formula & case & functional & remark & shortest bond from adsorbate Cl to surface W [angstrom] \\
\hline
SiMe3Cl adsorbed on bare WC(0001), ending in W & non-dissociative adsorption, θ = 1.14 nm⁻² & rev-vdW-DF2 & at best metastable, as a reacted form is lower in r2SCAN+rVV10 & 2.67 \\